With HSE06 on r2SCAN+rVV10 geometries, we obtain for beryllium and titanium co-doped zinc blende AlN, 25 at.% Be and 25 at.% Ti on the cation sublattice (zero stress, one Al24Be12Ti12N48 special quasirandom structure (SQS)) (remark: not checked against measurements) an energy relative to the wurtzite phase of 77.0 meV per formula unit.

Calculations on zinc blende AlN with Fe on 8.33% of the cation sites (stress-free, one quasi-random Al44Fe4N48 cell) with r2SCAN (remark: not checked against measurements) yield an energy relative to the wurtzite phase of 44.6 meV per formula unit.

Calculations on layered hexagonal (held flat) Al0.75Sc0.25N with compensating vacancies on 2.08% of the cation sites and on 2.08% of the N sites (zero stress, one Al35Sc12N47 special quasirandom structure (SQS)) with LDA (remark: not checked against measurements) yield an energy relative to the wurtzite phase of 43.2 meV per formula unit.

With PBEsol, we obtain for calcium and tin co-doped zinc blende GaN, 12.5 at.% Ca and 12.5 at.% Sn on the cation sublattice (zero stress, one Ga36Ca6Sn6N48 special quasirandom structure (SQS)) (remark: not checked against measurements) an energy relative to the wurtzite phase of 13.7 meV per formula unit.

With r2SCAN+rVV10, we obtain for strontium and zirconium co-doped zinc blende AlN, 8.33 at.% Sr and 8.33 at.% Zr on the cation sublattice (zero stress, one Al40Sr4Zr4N48 special quasirandom structure (SQS)) (remark: not checked against measurements) an energy relative to the wurtzite phase of 51.2 meV per formula unit.

With LDA, we obtain for cerium-doped, cation-deficient ZnO, hexagonal BN-like polymorph with planarity enforced, 2.08% dopant and 2.08% compensating vacancies on cation sites (zero stress, one Zn46CeO48 special quasirandom structure (SQS)) (remark: not checked against measurements) an energy relative to the wurtzite phase of 125.4 meV per formula unit.

With LDA, we obtain for zinc blende Al0.67Sc0.33N with C on 2.08% of the anion sites and O on 2.08% of the anion sites (stress-free, one quasi-random Al32Sc16CN46O cell) (remark: not checked against measurements) an energy relative to the wurtzite phase of 110.8 meV per formula unit.

Calculations on zb-ZnS:Ca with Ca on 4.17% of cation sites (zero stress, one Zn46Ca2S48 special quasirandom structure (SQS)) with r2SCAN+rVV10 (remark: not checked against measurements) yield an energy relative to the wurtzite phase of -3.0 meV per formula unit.

With r2SCAN, we obtain for zinc blende AlN with As on 2.08% of the anion sites (stress-free, Al48N47As cell) (remark: not checked against measurements) an energy relative to the wurtzite phase of 45.1 meV per formula unit.

With r2SCAN, we obtain for rock salt AlN with Ga on 4.17% of the cation sites and La on 4.17% of the cation sites (stress-free, one quasi-random Al44Ga2La2N48 cell) (remark: the same calculation in r2SCAN+rVV10 missed its lab check) an energy relative to the wurtzite phase of 481.1 meV per formula unit.

Calculations on layered hexagonal (held flat) ZnS with Cd on 33.3% of the cation sites (stress-free, one quasi-random Zn32Cd16S48 cell) with PBEsol (remark: not checked against measurements) yield an energy relative to the wurtzite phase of 286.8 meV per formula unit.

Calculations on layered hexagonal (held flat) ZnO with Ga on 12.5% of the cation sites and compensating vacancies on 6.25% of the cation sites (stress-free, one quasi-random Zn39Ga6O48 cell) with r2SCAN+rVV10 (remark: not checked against measurements) yield an energy relative to the wurtzite phase of 63.0 meV per formula unit.

Calculations on rock salt GaN with Li on 8.33% of the cation sites and Si on 16.7% of the cation sites (stress-free, one quasi-random Ga36Si8Li4N48 cell) with r2SCAN+rVV10 (remark: this method missed its lab check) yield an energy relative to the wurtzite phase of 761.5 meV per formula unit.

With PBEsol, we obtain for zinc and germanium co-doped zinc blende GaN, 4.17 at.% Zn and 4.17 at.% Ge on the cation sublattice (zero stress, one Ga44Zn2Ge2N48 special quasirandom structure (SQS)) (remark: not checked against measurements) an energy relative to the wurtzite phase of 16.7 meV per formula unit.

Calculations on zb-ZnS:Ca with Ca on 16.7% of cation sites (zero stress, one Zn40Ca8S48 special quasirandom structure (SQS)) with r2SCAN+rVV10 (remark: not checked against measurements) yield an energy relative to the wurtzite phase of 10.0 meV per formula unit.